First-principles data

At the LDA level, C15 CaAl2 [Fd-3m] (remark: doubtful: it includes the strain energy of another functional's geometry) shows a relative energy E_rel (reference: P6/mmm structure) of -86.99 meV per atom.
At the PET-OMat-S (machine-learned potential) level, tetragonal tungsten(VI) sulfide [P4/mbm] (remark: doubtful: it relaxed to a cell whose proportions differ from the given one's by over 8%) shows a relative energy E_rel (reference: P6/mmm structure) of -190.7 meV per atom.